At the r2SCAN level, rhombohedral BaPdAgGa (space group No. 160) shows a bulk resistivity at room temperature of 25.8 μΩ-cm.
According to PBEsol, monoclinic Sr2ZnAl3 (space group No. 8) has a bulk resistivity at room temperature of 35.7 μΩ-cm.